First-principles data

According to DFT-PBEsol, a (100) slab of monoclinic Si$_{5}$C$_{3}$Ge$_{2}$ in C2 (d$_{slab}$ = 3.8 Å) has an electron work function of 4.91 eV.
At the DFT-PBE level, the (100) surface of SnSi in Pmma (8.5 Å film, hydrogen-capped) shows an electron work function of 3.90 eV.
According to DFT-PBE, a (11$\bar{2}$0) slab of hexagonal ordered Ta$_{0.5}$Nb$_{0.5}$N in P$\bar{6}$m2 (d$_{slab}$ = 7.3 Å) has an electron work function of 3.81 eV.
According to DFT-PBEsol, a (010) slab of orthorhombic titanium platinum silicide (TiPtSi) in Pnma (d$_{slab}$ = 9.5 Å) has an electron work function of 4.49 eV.
At the DFT-PBEsol level, a (110) slab of Heusler AuAgZn$_{2}$ (d$_{slab}$ = 4.4 Å) shows an electron work function of 4.52 eV.
According to DFT (r2SCAN), a (11$\bar{2}$0) slab of hexagonal CoFe intermetallic in P$\bar{6}$m2 (d$_{slab}$ = 4.9 Å) (remark: doubtful) has an electron work function of 4.52 eV.
At the r2SCAN+SOC level, a (010) slab of orthorhombic titanium tantalum silicide (TiTaSi$_{4}$) in Amm2 (d$_{slab}$ = 3.5 Å) shows an electron work function of 4.73 eV.
At the rev-vdW-DF2 level, a (110) slab of tetragonal ordered Sc$_{0.5}$In$_{0.5}$N in P4/mmm (d$_{slab}$ = 6.8 Å) (remark: doubtful) shows an electron work function of 4.13 eV.